Simulation summary

clean GaN(0001)-(2×2) surface with Ga adatoms, reaction CH4(g) → CH3* + H* (dissociative adsorption; CH3 goes to the Ga rest atom and H to the Ga adatom) at an adatom and the nearest rest atom (bare Ga and bare Ga), 1.05 nm² surface cell / r²SCAN+rVV10 (remark: this method missed its lab check on barriers) / activation barrier (from the adsorbed state) 1.11 eV / transition-state energy (relative to the separated reactants) 0.90 eV / reverse barrier 1.84 eV / overall barrier (largest rise from any state to a later one) 1.11 eV